DFT results

* α-cristobalite SiO2(101) slab with single (Q3) silanols at a coverage of 4.9 nm⁻², O atom (in Cl3H2HfO3Zr; bonded to Hf and Zr) of the adsorbed product of the step Zr-O-H* + HfCl4 → Zr-O-HfCl3* + HCl (earlier: ZrCl4 binds at O-H and loses Cl as HCl, then H2O replaces the grafted group's Cl with OH, releasing HCl (three times)), surface concentration Γ = 0.61 nm⁻²: r²SCAN ΔSCF on r²SCAN+rVV10 geometries (remark: its lab check passed, but had no case like this; the product may have lower forms) O 1s XPS binding energy referred to the vacuum level of the surface before adsorption and calibrated to a single measured peak 536.42 eV, O 1s relative binding energy (substrate line set to zero) -1.55 eV, initial-state component of the O 1s binding energy shift with respect to the substrate line -0.36 eV, final-state contribution to the O 1s core-level shift relative to the substrate peak -1.19 eV